According to RPBE//r2SCAN+rVV10, the reaction F* + SiF3* → SiF4 (ligand's removal by a reducing agent's fragment; following SiF4 → SiF3* + F*; the grafted Si is bonded to one Co of the surface) on clean Co(0001) (periodic surface cell, 0.84 nm²) (remark: not checked against measurements) has an activation energy barrier (Ea) of 0.55 eV and an activation energy of the reverse reaction starting from the adsorbed products of 0.05 eV. At the rev-vdW-DF2//r2SCAN+rVV10 level, the reaction GeH3SiH3(g) + H* → GeH3* + SiH4(g) (exchange with a surface group; the molecule's Ge atom gives one of its own H atoms to the leaving group, and takes the surface's) at a surface Si atom on H-passivated Si(111) (slab area 1.15 nm² per cell) (remark: not checked against measurements) shows an activation energy from the adsorbed state of 1.38 eV, an energy of the transition state with respect to the infinitely separated reactants of 1.13 eV, an Ea,rev (from adsorbed products) of 1.64 eV and an overall ΔE‡ including the desorption step (greatest rise from any state to any that follows it) of 1.38 eV. According to HSE06-D3(BJ)//r2SCAN+rVV10, the reaction Ga-O-H* + ZrCl4 → Ga-O-ZrCl3* + HCl (next cycle's ligand exchange; following O-H* + GaMe3 → O-GaMe2* + CH4 and then O-GaMe2* + H2O → O-GaMe(OH)* + CH4 and then O-GaMe(OH)* + H2O → O-Ga(OH)2* + CH4; the grafted Ga is bonded to one O and one OH of the surface) on hydroxylated α-cristobalite SiO₂(101) (single silanols, 4.9 OH/nm²) (slab area 1.63 nm² per cell) (remark: r2SCAN+rVV10 missed its lab check on barriers; the starting surface has a lower form) has an activation energy from the adsorbed state of 1.04 eV, an energy of the transition state with respect to the infinitely separated reactants of -0.76 eV, an Ea,rev (from adsorbed products) of 0.04 eV and an overall ΔE‡ including the desorption step (greatest rise from any state to any that follows it) of 1.30 eV. At the RPBE//r2SCAN+rVV10 level, the reaction GeCl3* → GeCl2* + Cl* (decomposition of an adsorbed fragment; the group's Cl moves to a surface Ge atom that is two bonds from its site, and its Ge atom bonds to a surface Ge atom that is two bonds from its site) at the two atoms of one dimer (Ge-GeCl3 and Ge-Cl) on otherwise clean Ge(001)-2×1 (2.56 nm² cell) (remark: r2SCAN+rVV10 missed its lab check on barriers; a higher saddle may lie on the way; a state with two lone dangling bonds may have a lower, spin-polarized form; other bonds change too) shows an activation energy barrier (Ea) of 0.74 eV and an Ea,rev of 0.60 eV.